Calculated properties

Compound & Space group & Case & Theory & Debye temperature Θ_D from the average sound velocity [K] & measured \\
\hline
anti-CdI2-type CW2 & - & - & r2SCAN & 450.2 & CW2 (phase not stated): Debye temperature = 330 K \\
Ga5Sb2AsTe3 & #25 & - & PBEsol & 221.7 & - \\
AuPdSb2 & #164 & at a pressure of 2 GPa & PBEsol & 175.1 & - \\
GaMnV & #107 & - & PBEsol & 496.3 & - \\
Ge3Si3N8 & #174 & - & PBEsol & 703.4 & - \\
Al2STe2 & #44 & - & HSE06 & 223.0 & - \\
CsGaBr6 & P1 & - & PBEsol & 74.67 & - \\
SnPbMgSe3 & #156 & - & r2SCAN & 242.3 & - \\